Simulation summary

Zr4AlN5 (R-3m) by SOGGA (remark: doubtful: it includes the strain energy of another functional's geometry) → formation energy per atom -1.7 eV per atom